DFT results

Formula & Symmetry & Case & Theory & Remark & Result & measured \\
\hline
TiBa₂O₄ & P2₁/c & - & DFT (PBEsol) & - & density 5.30 g/cc; decomposition energy (negative if stable) -10 meV per atom & density = 5.3 g/cm³ (pycnometric) \\
Ga₂Co₃Mn₃ & R3m & - & r2SCAN meta-GGA & - & average surface energy of the equilibrium crystal shape 2.096 J/m^2; ECS flatness 1; elongation of the crystal's equilibrium form 1; Wulff crystal sphericity 0.96; 5 nm particle formation energy -0.057 eV/atom & - \\
Lu16O16TeSe7 & C2/m & (40-1) surface & r2SCAN meta-GGA & - & ionisation energy 4.81 eV & - \\
Al₂GaZr & I4/mmm & - & RPA on RPBE's orbitals, for r2SCAN's lowest face & - & surface energy γ (RPA) 1.64 J/m^2 & - \\
Dy2MgCo2 & Immm & - & r2SCAN meta-GGA & - & bulk modulus B0 67 GPa & - \\
Pd₂BaGe & Pmmn & (001) surface plane & RPA, on RPBE's structures & - & E_ads(H) from the RPA -0.15 eV & - \\
Zr2ON2 & C2/m & - & r2SCAN meta-GGA & - & formation energy -2.35 eV/atom & - \\
HgTeI & C2/m & - & DD-RSH-CAM & - & calculated electronic band gap from the dielectric-dependent range-separated hybrid DD-RSH-CAM 1.57 eV & - \\
CeCuAsH & P-3m1 & (0001) surface & r2SCAN meta-GGA & - & surface formation energy 1.34 J/m^2 & - \\
ZnBaOTe & Cmcm & - & r2SCAN meta-GGA & - & bulk modulus B0 46 GPa & - \\
1T-PtS₂ & - & - & HSE06 hybrid DFT & - & calculated direct gap Eg^dir 2.01 eV; calculated electronic band gap Eg with SOC included 1.86 eV & band gap = 0.95 eV \\
Zn₉Pt₂Y & I4₁/amd & (210) surface plane & r2SCAN meta-GGA & - & E_vac − EF 4.23 eV & - \\
PbCs₂O₂ & P1̄ & Tl replacing Pb & r2SCAN+rVV10, against HSE06's band edges & - & distance of the deepest charge transition level from the closer band edge 1.31 eV; dopant acceptor ionization energy EA − EV 1.31 eV & - \\
Cd5Te4S & R3m & (11-26) surface & r2SCAN meta-GGA & - & surface formation energy 0.39 J/m^2 & - \\
ZrRa₄O₆ & R3̄c & - & HSE06 hybrid DFT & - & calculated bandgap energy 3.83 eV & - \\
Al₃Ni₂Y & P6/mmm & - & r2SCAN meta-GGA & - & density 5.07 g/cc; atomisation energy per atom 4.70 eV/atom; electronic density of states at the Fermi level N(EF) 0.473 per eV per atom & - \\
Co₂TaZr₂ & Immm & - & revTPSS & - & cell volume per atom 16.5 Å³/atom & - \\
Cd₂Hg₂MgTe₅ & C2 & neutral Te-site vacancy & r2SCAN meta-GGA & - & total magnetic moment change ΔM upon vacancy formation 0.00 μB & - \\
ordered ZrSn₀.₁₂₅Si₀.₈₇₅ & P1̄ & compare: mixture & LDA against the same mixture relaxed again & - & energy above the competing phase assemblage in the local-density approximation 50 meV per atom & - \\
Zr₂PSe₂ & P6₃mc & - & vdW-DF-cx & - & energy barrier for interlayer sliding 1.40 meV/Å²; energy barrier for interlayer sliding at the more resistant gap if two exist 1.40 meV/Å² & - \\
Ca5MnO6 & C2/m & - & HSE06 (on a learned potential's structures, which DFT didn't relax again where its forces were small, with any size correction from that potential's own relaxations, and in HSE06's lattice) & here with no correction for the supercell's size & activation energy for oxygen migration by the vacancy mechanism along the most favourable path, calculated with HSE06 1.13 eV & - \\
Ru₄CaAs₁₂ & Im3̄ & (110) surface plane & r2SCAN meta-GGA & - & surface formation energy 1.13 J/m^2 & - \\
beta-Ge3N4 & P63/m & no spin & r2SCAN meta-GGA & - & formation energy -0.16 eV/atom & Ge3N4 (phase not stated): formation enthalpy = -15.7 kcal/mol (298 K) \\
karrooite (Ti₂MgO₅) & Cmcm & - & HSE06 hybrid DFT & - & calculated direct gap Eg^dir 4.58 eV; density 3.68 g/cc; decomposition energy (negative if stable) -9 meV per atom & band gap = 3.6 eV (298 K), density = 3.66 g/cm³ (theoretical full density) \\